Simulation summary

At the GGA-PBEsol level, the surface vacancy on fcc Rh(100) (bulk-terminated surface) (remark: not checked against measurements) shows an E_f (relative to bulk) of 0.76 eV.
At the r²SCAN+rVV10 level, the reaction O-H* + Ru(tmm)(CO)3 → O-Ru(CO)3(tmm·H)* (Ru(tmm)(CO)3 = tricarbonyl(trimethylenemethane)ruthenium) at a full inhibitor layer of acetic acid (bound by AcOH + OH* → C2H3O2* + H2O; 0.7 per nm²) on methylated a-SiO2 slab modeling SiOCH, bearing 2.8 Si-CH3 groups and 1.4 OH groups per nm² (supercell area of 1.45 nm²) (remark: one patch of a glass that a learned potential made; the slab may have a lower form) shows a net Bader charge of the reacting O atom at the TS of -1.44 e, a net Bader charge of the reacting H atom at the TS of 0.50 e, a net Bader charge of the reacting Ru atom at the TS of 0.99 e and a net Bader charge of the reacting C atom at the TS of -0.18 e.
According to LAK ΔSCF on r²SCAN geometries, an O atom (neighbours Ga at 1.89 Å (which has 4 O), Zn at 1.89 Å (3 O), Zn at 2.08 Å (4 O), In at 2.28 Å (5 O); 2.64 Å from the defect) at an O vacancy holding one H (charge +1; as H on metal; the missing O was bonded to 2 In and 1 Zn; nearest metals In at 2.1 Å, In at 2.1 Å, Zn at 2.7 Å, Zn at 3.6 Å and Zn at 3.6 Å) in a-InGaZnO4 (low density, 5.53 g/cc) (remark: not checked against measurements; a learned potential made the glass; without the cell's charged background, about 0.2 eV higher per unit of positive charge) has a core-electron binding energy shift ΔCEBE of O 1s from the O mean in the defect-free film of 0.63 eV.
According to r²SCAN-D4/SMD//B3LYP-D4 with no outer waters, the exchange reaction HF + [TaF4(OH)2]⁻ ⇌ H2O + [TaF5(OH)]⁻ in aq. solution (remark: not checked against measurements, and ωB97M-V/SMD's mean absolute error on binding constants is 8.1 log units) has a decimal logarithm of the equilibrium constant K at 25 °C of 8.3.
At the LC-ωPBE-D3(BJ)/SMD//B3LYP-D4 level, the aqueous cleavage of the Ti-N bond of Ti(OOH)(OH)2-NHTi(OH)3 (a cluster model of titanium nitride in peroxide) by HO2⁻ (keeping its O-O bond) (explicit solvation by 3 further H2O, 1 mol dm⁻³ etchant, mechanism in which the metal first coordinates the new ligand) (remark: this method missed its lab check; no saddle was found, so a constrained structure stands in for it; includes the metal's uptake of water; the metal may hold too few waters; forms with a further bridge, which can be much lower, were left out) shows a ΔG‡(TS1) vs. separated reactants (Ti–O formation, 25 °C) of -32.0 kJ/mol.
At the ωB97M-V//ωB97X-D3(BJ) level, the gas-phase dissociation SeMe(SH)⁻ → Se(SH) + CH3⁻ (remark: not checked against measurements) shows an energy change on dissociation at 0 K of 2.96 eV.
According to r²SCAN+rVV10, AlN (wurtzite), Be content 8.33% and Sn content 8.33% of cation sites (zero stress, one Al40Be4Sn4N48 special quasirandom structure (SQS)) has an average Born effective charge of N perpendicular to the c axis of -2.53 e and a Z*_33(N), mean, with axis 3 along c of -2.70 e.
According to rev-vdW-DF2, loss of H from the side group of cyclo[C(CH(CH3)2)CHCHC(CH3)(O)CHCH]* to the surface, giving cyclo[C(C(CH3)2)CHCHC(CH3)(O)CHCH]* + H*, on Ru(10-11) (remark: not checked against measurements) has a ΔE_rxn (species adsorbed separately) of -0.45 eV.
At the ωB97M-V//ωB97X-D3(BJ) level, the gas-phase dissociation MoCl2(PMe3)2⁻ → MoCl(PMe3)2⁻ + Cl (remark: not checked against measurements; a ground state's spin is unsure) shows an energy change on dissociation at 0 K of 4.88 eV.
At the r²SCAN level, a magnesium atom occupying an indium lattice site (Mg_In) in bixbyite In2O3 (space group Ia-3, cubic) (ground-state configuration in each charge state) (remark: not checked against measurements) shows a trace of the relaxation volume tensor for q = -1, E_F at the VBM of -4.3 Å3, a V_rel (q = -1, E_F = CBM) of -9.7 Å3, a gradient of formation energy against tensile biaxial strain, (001) plane, charge -1, p-type limit (E_F at VBM) of 45 meV/%, a strain sensitivity of the defect formation energy under [110] uniaxial tensile stress, signed minimum over orientations (q = -1, Fermi level at VBM) of 13 meV/% and a max. dE_f/dε over orientations (uniaxial stress ∥ [110], tensile ε > 0, q = -1, E_F = E_VBM) of 17 meV/%.
According to HSE, a Si vacancy near the SiO2/4H-SiC interface, with SiO2 on both polar faces (0.7 Å into the 4H-SiC from interface 1, the Si face, (0001), of 4H-SiC against SiO2, at a site bonded to 3 C + 1 O) (remark: one site in one model; the defect moves or rebonds away from this site; includes a wider rearrangement of the stack; its rebonding leaves an atom further out short of a bond; not converged with the cell's size; a broken-symmetry spin state; this method missed its lab check) has a disproportionation energy U_eff for 2 D^q → D^(q+1) + D^(q−1), q = -1 of -0.45 eV.
According to r²SCAN-D4//ωB97X-D3(BJ), gaseous InMe3(SMe2) (name: (dimethyl sulfide)trimethylindium) (remark: not checked against measurements; the ion is at best metastable; a dipole-bound anion wouldn't show in this basis) has an AEA to a weakly bound anionic complex of fragments of 0.01 eV.
At the ωB97X-D3(BJ) level, gaseous Si(NH3)⁻ (quartet, in loosely held pieces, anion of: amminesilicon) shows a ZPE of 0.965 eV, a lowest harmonic frequency of 94 cm-1 and a highest normal-mode frequency (harmonic) of 3600 cm-1.
According to ωB97M-V//ωB97X-D3(BJ), the gas-phase dissociative electron attachment e⁻ + Mo(NtBu)F2 → Mo(NtBu)F + F⁻ (remark: not checked against measurements) has a 0 K thermochemical threshold energy of 2.03 eV.
At the LDA + Kubo-Greenwood on PBEsol geometries level, randomly placed interstitial C atoms in W (space group Im-3m) (6.0 per 100 lattice sites, atoms at rest, averaged over directions) (remark: not checked against measurements; spin-orbit coupling, which is left out, would probably raise it) shows a ρ_0 of 37.0 μΩ-cm and a ρ_res/c (c = defect concentration) of 6.2 μΩ cm per % of sites.
According to RPBE//rev-vdW-DF2, Hf(CH3NCH2)(N(CH3)2)3 on the Hf/N-terminated HfN(100) surface (remark: the same calculation in rev-vdW-DF2 missed its lab check; the program warned about an electronic state) has a formation energy w.r.t. Hf(s) + CH4(g) + NH3(g) + H2(g) of 7.07 eV.
At the transition-state theory on ωB97M-V//PBE0-D3(BJ) level, the gas-phase reaction Co(dmap)2 + H2O → Co(OH)(dmap) + Hdmap (dmap: 1-dimethylamino-2-propoxo) (remark: not checked against measurements; the saddle lies below the separated products; spin-contaminated; the products need a change of spin; the barrier from the reactants' complex may be much higher) shows a log10 of the rate per molecule in s⁻¹ at a co-reactant partial pressure of 100 Pa and 200 °C of 0.6, a log10 of the rate per molecule in s⁻¹ at a co-reactant partial pressure of 100 Pa and 300 °C of 0.9 and a log10 of the rate per molecule in s⁻¹ at a co-reactant partial pressure of 100 Pa and 400 °C of 1.1.
At the transition-state theory on HSE06-D3(BJ)//r²SCAN+rVV10 level, trichloro(cyclopentadienyl)hafnium adsorbed on 2×1-reconstructed Si(100) with both atoms of each dimer terminated by one H apiece (cell footprint 1.18 nm², gas pressure set to 10 Pa) (remark: not checked against measurements) shows a log₁₀ of the equilibrium fractional surface coverage of the undissociated molecule at 250 °C, reactions excluded of -8.0.
At the B2GP-PLYP-D3(BJ)//ωB97X-D3(BJ) level, the gas-phase dissociation Ru(CO)3(thf) → Ru(CO)3 + THF (thf: tetrahydrofuran) (remark: not checked against measurements) shows a bond strength (BDE, 0 K) of 1.44 eV.
According to PBE0-D4//rev-vdW-DF2, solid C2H8Br2Si2 (SMILES Br[SiH2]CC[SiH2]Br) (molecular crystal, space group Pbca, 4 formula units per primitive cell) (remark: the same calculation in rev-vdW-DF2 missed its lab check on differences between like compounds) has an E_sub (no ZPE or thermal corrections) of 81.3 kJ/mol, a heat of sublimation at 298 K of 76.6 kJ/mol and a dispersion component (D4) of the static energy of sublimation of 80.8 kJ/mol.
According to rev-vdW-DF2, CH2CHCH2(ads) → CH2CHCH(ads) + H(ads) on Si-terminated IrSi(011) (axes b < a < c) has a C-H bond length in the transition state (breaking bond) of 1.71 Å, an absolute value of the transition-state imaginary frequency, frozen slab of 762 cm-1, a net atomic Bader charges summed over the adsorbate in the transition state of -1.36 e and a ΔZPE‡ (forward) of -0.14 eV.
According to HSE06 on r²SCAN geometries, an In atom (bonded to 4 O and 1 H; to 5 O without the defect; 2.00 Å from the defect) at an O vacancy holding one H (charge +1; as H on metal; the missing O was bonded to 1 In and 2 Ga; nearest metals Ga at 1.8 Å, In at 2.1 Å, Ga at 2.8 Å, Ga at 3.2 Å and Ga at 3.2 Å) in amorphous phase of In-Ga-Zn-O with 1:3:2 cation stoichiometry (remark: such values missed their lab check, which had only other elements; a learned potential made the glass) has a ¹¹⁵In quadrupolar coupling constant C_Q of -145 MHz.
According to rev-vdW-DF2, Hf3Al2 (space group P42/mnm, tetragonal) has an enthalpy of formation at 298 K (harmonic approximation) of -0.322 eV per atom.
According to transition-state theory with Eckart tunneling on r²SCAN-D4//ωB97X-D3(BJ), the gas-phase protolysis NbF5 + HCl → NbClF4 + HF (remark: the same calculation in ωB97M-V missed its lab check on rates) has a log₁₀[k_∞(100 °C)/(cm³ molec⁻¹ s⁻¹)] of -15.6, a log₁₀[k_∞(200 °C)/(cm³ molec⁻¹ s⁻¹)] of -15.0, a log₁₀[k_∞(300 °C)/(cm³ molec⁻¹ s⁻¹)] of -14.6 and a log₁₀[k_∞(400 °C)/(cm³ molec⁻¹ s⁻¹)] of -14.3.
At the rev-vdW-DF2//r²SCAN+rVV10 level, iodoethane adsorbed on amorphous HfO2 with 6.7 OH per nm² (1.19 nm² cell) (remark: not checked against measurements; one patch of a glass that a learned potential made) shows an energy of molecular adsorption, with negative values meaning bound of -0.71 eV.
At the ωB97M-V//ωB97X-D3(BJ) level, the gas-phase dissociative electron attachment e⁻ + Ir(acac)(C4H6) → Ir(C4H6)⁻ + acac (acac: acetylacetonato, ligand: butadiene) (remark: not checked against measurements) shows a 0 K thermochemical threshold energy of 4.13 eV.
At the rev-vdW-DF2 level, CH2CO* dissociation to CHCO* + H* at the (110) surface of molybdenum (remark: not checked against measurements) shows a ΔE_rxn (species adsorbed separately) of -0.57 eV.
At the r²SCAN level, interstitial O at the coincidence interface of Si-terminated CoSi2(111) with bcc Ta(110) (one solute atom per 1.22 nm², matched at 5:8 surface cells, rotated by 24.7°, Ta strained by 0.5% and -1.5%) (remark: this method missed its lab check; an idealized interface, with no sites tried inside the Ta; the conductor would break within itself first) shows a solute-induced change in the work of separation per solute atom in the Rice-Wang model, solute on the Ta side after fracture (negative = embrittling) of -1.51 eV and a change in ideal work of separation per area, solute remaining on the Ta surface of -0.20 J/m².
At the HSE06 on r²SCAN geometries level, the (111) coherent twin boundary in AlSb (space group F-43m, cubic) (periodic rotation twins 36 Å apart, stretched equally by 2% along both in-plane directions) (remark: not checked against measurements; a shift away from the gap comes only from the repetition) shows a computed decrease in band gap of 0.054 eV, a valence band edge shift with respect to the perfect crystal of -0.003 eV and a conduction band offset relative to the perfect crystal (positive upward) of -0.057 eV.
At the r²SCAN+rVV10 level, an N atom (bonded to N and C) of gaseous 1,3-diisopropyltriazene (Htriaz) (molecule in vacuo) shows a d(N–N) of 1.25 Å and a d(N–C) of 1.47 Å.
According to transition-state theory with Eckart tunneling on PW6B95-D3(BJ)//ωB97X-D3(BJ), the gas-phase protolysis WCl6 + HI → WCl5I + HCl (remark: the same calculation in ωB97M-V missed its lab check on rates) has a log₁₀[k_∞(100 °C)/(cm³ molec⁻¹ s⁻¹)] of -29.2, a log₁₀[k_∞(200 °C)/(cm³ molec⁻¹ s⁻¹)] of -25.6, a log₁₀[k_∞(300 °C)/(cm³ molec⁻¹ s⁻¹)] of -23.2 and a log₁₀[k_∞(400 °C)/(cm³ molec⁻¹ s⁻¹)] of -21.5.
At the r²SCAN level, an O atom (bonded to 3 In and 1 Ga; 2.73 Å from the defect) at interstitial H (charge -1; as H on metal; nearest metals In at 1.8 Å, Ga at 2.2 Å, Zn at 2.3 Å, In at 3.1 Å and In at 3.3 Å) in amorphous phase of In-Ga-Zn-O with 3:1:2 cation stoichiometry (remark: not checked against measurements; a learned potential made the glass; usually not the lowest form at this charge; without the cell's charged background, about 0.2 eV higher per unit of positive charge; with the core hole its sign may differ) shows an initial-state ΔBE(O 1s) vs. the O mean in the defect-free film of 0.51 eV and a defect-induced initial-state shift in the O 1s binding energy of the same atom of 0.13 eV.